Calculated properties

compound  symmetry  case  method  remark  result
Cl/Si(001)-(2×1) surface  -  reaction P(SiH3)3(g) + Cl* → P(SiH3)2* + SiH3Cl(g) (exchange with a surface group; the two bonds swap partners) at a surface Si atom, 2.36 nm² supercell  HSE06-D3(BJ)//r2SCAN+rVV10 with a CCSD(T) cluster correction  not checked against measurements  E_ads before reaction (negative = bound) -0.41 eV; energy of the separated products relative to the separated reactants -0.18 eV; reaction energy from isolated reactants to adsorbed products (before desorption) 0.07 eV
the transition state of the gas-phase protolysis SiCl4 + (CH3)2NNH2 → SiCl3NHN(CH3)2 + HCl  -  singlet path  ωB97X-D3(BJ)  -  bond-breaking Si···Cl distance 2.86 Å; Mayer bond order of the breaking Si–Cl bond 0.33; bond-breaking H···N distance 1.09 Å; Mayer bond order of the breaking H–N bond 0.72; r(Si–N) for the bond being formed 1.84 Å; MBO(Si···N) for the bond being formed 0.93
germanium Ge-Ge bond oxidation (aqueous, oxidizer H2O2, cluster model GeH2(GeH3)-GeH3)  -  no supplementary explicit waters, 1 mol·L⁻¹ etchant, one-step oxidation pathway  PBE0-D3(BJ)/SMD//B3LYP-D4  this method missed its lab check; a closed shell was kept, though an open one is lower  ΔG‡ relative to separated reactants for 2 Ge-O bonds forming, Ge-Ge bond breaking, O-O bond breaking and H transfer, 25 °C 158.0 kJ mol⁻¹
amorphous In-Ga-Zn oxide (In:Ga:Zn = 3:1:1)  -  In atom (bonded to 6 O; 2.58 Å from the defect) at interstitial H (charge +1; as a hydroxyl; nearest metals In at 2.6 Å, In at 2.6 Å, In at 2.6 Å, Ga at 2.7 Å and In at 2.8 Å)  LAK on r2SCAN geometries  such values missed their lab check, which had only other elements; a learned potential made the glass; includes a lasting rearrangement of the glass  quadrupole coupling constant C_Q of ¹¹⁵In 161 MHz
Nb  Im-3m  interstitial H paired with interstitial O, pair at 2.59 Å in a cell of 108 lattice sites, bridged by 2 host atoms, 4 Nb in the first shell of H, 6 in that of O  RPBE on rescaled r2SCAN geometries  not checked against measurements  binding energy E_b (positive values indicate an attractive interaction) -0.059 eV
Pt(CH3)3Cp adsorbed on Si-terminated PtSi(011) (axes b < a < c) precovered with 2.5 H per nm²  -  surface cell area 1.58 nm²  RPBE//rev-vdW-DF2  the same calculation in rev-vdW-DF2 missed its lab check on clean surfaces  formation energy (against Pt(CH3)3Cp(g)) 0.19 eV; coverage-induced change in adsorption energy from the clean surface (positive if weaker) 0.07 eV
amorphous In-Ga-Zn oxide (In:Ga:Zn = 1:3:6)  -  O atom (bonded to 1 In, 1 Ga and 1 Zn; 2.49 Å from the defect) at interstitial H (charge -1; as H on metal; nearest metals Zn at 1.6 Å, Zn at 1.8 Å, Ga at 2.5 Å, Zn at 3.1 Å and In at 3.2 Å)  HSE06 on r2SCAN geometries  such values missed their lab check; a learned potential made the glass; usually not the lowest form at this charge  C_Q (e²qQ/h) of ¹⁷O 5.99 MHz
polar o-Hf0.5Zr0.5O2 co-doped with cation-site Sc (3.12%) and anion-site F (1.56%)  -  stress-free, one Zr16Hf15ScO63F SQS, homogeneous ferroelectric reversal along the tetragonal-mediated path  HSE06 on r2SCAN+rVV10 geometries  -  calculated band-gap energy (at the transition state) 5.97 eV
amorphous In-Ga oxide (In:Ga = 1:5)  -  Ga atom (bonded to 4 O at 1.82 to 1.89 Å), defect-free, quenched sample 3  r²SCAN  such values missed their lab check; a learned potential made the glass  C_Q(⁷¹Ga) -18.4 MHz; electric-field-gradient (EFG) asymmetry η 0.79
(0001) face of beta-Si3N4 carrying 6.0 NH2 sites and 6.0 NH sites per nm²  -  band of the bend of NH bonded to two Si (mixed with the rock of BH2 bonded to B and N; the 3rd highest in wavenumber of 3 such; one mode per cell) at the reacting site after the step N-H* + B2H6 → N-B2H5* + H2, cell area 1.5 nm²  rev-vdW-DF2  not checked against measurements; the product may have lower forms  absolute IR intensity A per cell (E-field perpendicular to the surface) 4.3 km/mol
TiN(100), clean surface  -  band of the antisymmetric C-H stretch of CH3 bonded to Si (4 modes per cell) at the reacting site after the step SiMe3Cl → SiMe3* + Cl*, cell area 1.2 nm²  r2SCAN+rVV10  such values missed their lab check in r2SCAN+rVV10; the product may have lower forms  lowest harmonic frequency in the band 3063 1/cm; ω_harm (highest mode of the band) 3100 1/cm
the gas-phase ligand exchange PtH2(CH3)Cp + SiH4 → PtH3Cp + SiH3CH3  -  -  CCSD(T)//ωB97X-D3(BJ)  not checked against measurements  ΔH_r(T = 298 K) -63.9 kJ mol⁻¹
aqueous-phase indium–arsenic bond oxidation of In(OH)2(H2O)-AsH2 (a model cluster for InAs) with H2O2 as the oxidizing agent and H3O⁺ present  -  stepwise oxidation mechanism, with 3 additional explicit waters, etchant as a preformed complex at 1 M  ωB97M-V/C-PCM//B3LYP-D4  this method missed its lab check; the vibrations don't confirm a saddle; includes the metal's uptake of water; the metal may hold too few waters  Gibbs free energy of TS3 (In-As bond cleavage) relative to the separated reactants at 25 °C -314.5 kJ mol⁻¹
Ba/Ta-codoped ZrO2 in the antipolar Pbca phase, 6.25 cation% Ba and 12.5 cation% Ta  -  fully relaxed, single Zr26Ta4Ba2O64 SQS  HSE06 on r2SCAN+rVV10 geometries  not checked against measurements  energy relative to the polar orthorhombic Pca2_1 phase -8.8 meV per formula unit
zero-bias junction of FE HfO2(001) (Pca2_1) with Ti-terminated TiN(111) on both sides  -  8 cation planes thick, rock-salt TiN strained to fit the film, abrupt single-domain model, polarization counted from cubic fluorite, polarized from bottom to top, with one O moved from the film's outermost layer into the electrode at the bottom interface, one per 79 Å², neutral cell  PBEsol with a finer k-mesh on r2SCAN+rVV10 geometries  the same calculation in r2SCAN+rVV10 missed its lab check; an electrode reconstructed; the defect may be spread over several sites; includes a slide or shear of the stack  energy with that O displaced into the electrode, relative to leaving it in place 0.67 eV
hexagonal La2O3  -  substitutional Zr impurity at the La site complexed with an O interstitial, q = +1, O site (6 × La, 2.73 Å)  r²SCAN  -  La Bader charge averaged over 2 atoms located 3.1 Å from the center of the defect 2.12 e; net Bader charge of one oxygen atom located 3.1 Å from the centre of the defect -1.36 e; net Bader charge of one lanthanum atom located 3.4 Å from the centre of the defect 2.11 e; net Bader charge of one oxygen atom located 3.5 Å from the centre of the defect -1.36 e; net Bader charge of one oxygen atom located 3.6 Å from the centre of the defect -1.42 e; net Bader charge of one lanthanum atom located 3.7 Å from the centre of the defect 2.11 e
gaseous AlCl3(thf)  -  name: trichloro(tetrahydrofuran)aluminium  G0W0@ωB97X-D3(BJ)//ωB97X-D3(BJ)  -  binding energy of occupied level 1, counted from the highest, with levels of like energy grouped 11.0 eV
AlN (wurtzite), Ga content 4.17% and Gd content 4.17% of cation sites  -  zero stress, single Al44Ga2Gd2N48 SQS, monodomain state  r2SCAN+rVV10  -  clamped-ion piezoelectric coefficient e33 -0.48 C m⁻²; ionic contribution to the piezoelectric coefficient e33 1.98 C m⁻²; clamped-ion elastic constant C33 455 GPa
La on the Hf sublattice at the (101) twin boundary of monoclinic HfO2  -  charge number -1, interfacial solute concentration of one atom per 0.82 nm^2  HSE06  not checked against measurements; no finite-size charge correction  segregation energy at the most stable site, relative to a substitutional site in bulk HfO2 (negative = favorable segregation) -0.78 eV
Re on Ta's site in amorphous Ta50N32O18  -  mean over sites  r²SCAN  not checked against measurements; a learned potential made the glass  substitutional energy with respect to bulk rhenium and bulk tantalum 1.36 eV
thermal ALD of Mo on Mo(111) from MoO2Cl2, then N2H4  -  doses: 10 Pa for 2 s then 100 Pa for 10 s, with 5 s purges  a mean-field microkinetic model on optB88-vdW//rev-vdW-DF2 (worse than guessing on published processes)  this model missed its lab check; a real surface may go on oxidising; saturation is unsure, as dense layers rebuild the surface; no growth of Mo, with solid MoN favoured; that may be false, as this functional puts deposition too far uphill  net Mo growth per cycle at 100 °C 0.00 atoms/nm²
2H-WS2 (P63/mmc) with I on 6.25% of the S sites (2.3×10²¹ cm⁻³)  -  bulk layered crystal, periodic array of neutral dopants, at the undoped r2SCAN+rVV10 lattice, no spin-orbit coupling  HSE06 on r2SCAN+rVV10 geometries  not checked against measurements; its carriers are neither clearly free nor bound  host-core-aligned shift of the valence band maximum (VBM) with doping -0.020 eV; Bloch character retained by the valence band edge 94 %; I-projected weight of the valence-band edge 0.5 %
reaction Ir(MeCp)(chd)* + O* → Ir(chd)* + cyclo[C(CH3)(O)CHCHCHCH]* on Ir(211)  -  chd: 1,3-cyclohexadiene  harmonic transition-state theory on optB88-vdW//rev-vdW-DF2  the same calculation in rev-vdW-DF2 missed its lab check on barriers; an adsorbate's ring lies on the surface, and has nearly left its metal; the saddle is only one stage's, and another may be higher; a much lower path may exist; DFT didn't follow the whole path  200 °C forward rate constant per site at unit coverages, log10(k/s⁻¹) -25.7; 300 °C forward rate constant per site at unit coverages, log10(k/s⁻¹) -18.8; 400 °C forward rate constant per site at unit coverages, log10(k/s⁻¹) -14.0
diamond(100)-(2×1), with one H on each dimer atom, after replacing 1.0 H per nm² by Br  -  1.01 nm² cell  r2SCAN+rVV10  from a provisional projection  ⟨ICOHP⟩ of Br–C bonds, added Br bound to 1 C -6.00 eV; avg. Br-C bond order from ICOBI, added Br on 1 C 0.89